Q: What does MACE-MPA-0 (machine-learned potential) give for CoFe$_{2}$Zn in P4mm?
A: The elastic constant C44 is 110.7 GPa, the Poisson's ratio (Hill average) is 0.311, the longitudinal speed of sound in a polycrystal is 5.523 km/s, the transverse speed of sound in a polycrystal is 2.893 km/s and the elastic Debye temperature is 419.4 K.

Task: estimate the r2SCAN result for MnPt (platinum manganese) in Amm2 (remark: not the ground state; doubtful).
Answer: formation energy -0.5 eV per atom

Q: What does PET-OMAD-S (machine-learned potential) give for InCdSb in R3m?
A: The volume is 27 Å³ per atom.

Q: What does LDA give for Ga5Al3AsSb7 in Pmm2?
A: The hole mass (harmonic mean over directions) is 0.080 m_e.

Q: What does PBEsol give for HfNb$_{2}$Cu in P4/mmm (keeping the HfZr$_{2}$Cu lattice)?
A: The density of states within about 0.2 eV of the Fermi level is 1.150 states/eV per atom, the mean Fermi velocity is 2.928 10⁵ m/s, the elastic constant C11 is 136.4 GPa, the elastic constant C12 is 50.45 GPa, the elastic constant C13 is 103.7 GPa and the elastic constant C33 is 97.60 GPa.

Q: What does MVS give for Sc4PtZnAlGa in R3m?
A: The density of states within about 0.2 eV of the Fermi level is 0.434 states/eV per atom.

Q: What does r2SCAN+D3(BJ) give for O (oxygen) in P4$_{2}$/mnm?
A: The largest spin moment on one atom is 0.832 μB and the median energy of the optical transitions is 15.07 eV.

Q: What does PET-OMAD-S (machine-learned potential) give for CS2 in Pbcn (at 1.5 GPa) (remark: doubtful: it includes the strain energy of another functional's geometry)?
A: The enthalpy relative to the P42/mnm structure is -6.74 meV/atom.